hydroxylated monoclinic HfO2(-111), with 2.3 terminal OH, 2.3 bridging OH and 2.3 H2O per nm², surface O atom (bonded to H and Hf, and to Hf of the adsorbate; accepting an H bond from O; 0.3 Å below the adsorbate-free surface's top heavy atom) beside intact adsorbed Hf(NMe2)4, coverage 0.76 per nm² / r²SCAN on r²SCAN+rVV10 geometries (remark: at best metastable, as a reacted form is lower; a bond of the surface opens) / ground-state Bader charge of O -1.33 e / Bader charge on O in the core-hole state, including the charge of the hole -0.87 e
monoclinic ZrO2 (space group P21/c), Hf on Zr's site next to Mg on Zr's site, charge -2, atom: O with 2 Zr at 2.10 to 2.23 Å, 1 Hf at 2.17 Å and 1 Mg at 2.26 Å, 2.2 Å from the defect / r2SCAN / ground-state Bader charge of O -1.38 e / Bader charge difference Δq of O (defective minus pristine crystal) -0.02 e